Computed values

When monoclinic SiO2 in Cc (+1.5% [010]/[001] shear strain) is calculated with PET-MAD-S 1.6 (machine-learned potential), the energy relative to the unstrained cell is 0.337 meV/atom and the shear stress is 0.442 GPa. When Sr6CTeCl6 in P4/mmm is calculated with PET-OMat-S (machine-learned potential) (remark: without LO-TO splitting), the highest zone-center phonon frequency is 484 cm-1. We ran r2SCAN on Zr2Co2Ni in Immm (+1.6% biaxial strain in the (001) plane) and found that its lattice constant a is 4.018 Å, its lattice constant b is 5.113 Å, its lattice constant c is 7.349 Å, its density is 7.897 g/cm³, its mean distance to the nearest neighbour is 2.420 Å and its shortest distance from Co to its first shell of neighbours is 2.262 Å. When rhombohedral Zn3S2Se in R3m is calculated with r2SCAN+SOC, the volume is 21 Å³/atom. When trigonal PbBeZnSe3 in P3m1 is calculated with HSE06, the formation energy is -0.6 eV/atom. When tetragonal Ti8Co3Ag in P4/mmm is calculated with LDA (remark: doubtful), the formation energy is -0.3 eV/atom. We ran r2SCAN on orthorhombic Ta4TiPt3 in Cmmm and found that its density of states within about 0.2 eV of the Fermi level is 0.654 states/eV per atom. We ran TPSSh on PbHg2S2Se in Cmc21 and found that its calculated band gap is 2.0 eV. When cubic Laves phase HfW2 is calculated with optB88-vdW, the density of states within about 0.2 eV of the Fermi level is 0.436 states/eV per atom. When CsMgF3 in Pm-3m (started as I4/mcm) is calculated with r2SCAN+D3(BJ)-ATM, the energy relative to the Pm-3m structure is 0.00 meV/atom. We ran r2SCAN on a 2D slab of ScAlCl6 (biaxial strain ε_∥ = +0.75%) and found that its mean distance to the nearest neighbour is 2.355 Å, its height between the outermost atoms is 2.716 Å, its shortest distance from Al to its first shell of neighbours is 2.335 Å and its longest distance from Al to its first shell of neighbours is 2.335 Å. We ran PBEsol+DMFT on Co2Pt3 in R-3m (on the lattice of Ir2Pt3) and found that its calculated band gap is 0.0 eV. We ran r2SCAN+D3(BJ) on monoclinic ordered InSe1.25S0.75 in Cm (Cm chemical order, 52% hetero-pairs) and found that its energy relative to the Cm order with 44% unlike pairs is -3.324 meV/atom. When Ti4C3O in R-3m is calculated with r2SCAN+D3(BJ)-ATM, the formation energy is -1.5 eV/atom. We ran HSE06 on cubic CaFe7O12 in Im-3 (remark: not the ground state; doubtful: the run may have ended in a false, metastable or unconverged electronic or spin state) and found that its net magnetic moment is 0.7 μB/atom. We ran rVV10 on rhombohedral CH6BF4N3 in R3m (under 2 GPa pressure) (remark: doubtful) and found that its hole mass (harmonic mean over directions) is 3.016 m_e.